## body-centered cubic Nb(100) on top of hexagonal GaN(10-10)
r2SCAN+rVV10 results
remark: this method failed a lab check: work of separation
work of separation (WoS): 2.99 J/m2